Calculated properties

We ran r²SCAN on Zn_Ru at the Σ5 (310)[001] STGB of CsCl-type RuAl (1 solute atom per 0.84 nm²) (remark: not checked against measurements) and found that its segregation energy from a substitutional site in bulk RuAl (negative if bound) (most stable site) is -0.52 eV.